[DFT-r2SCAN] Pb5SnSeS5 in Pm: ΔH_mix relative to Pb5SnS6 (P2/m) and Pb5SnSe6 (P2/m) = 0.380 meV atom⁻¹
[DFT (LDA)] Pb5SnSe5S in Pm (remark: doubtful: it includes the strain energy of another functional's geometry): ΔH_mix relative to Pb5SnS6 (P2/m) and Pb5SnSe6 (P2/m) = 7.165 meV atom⁻¹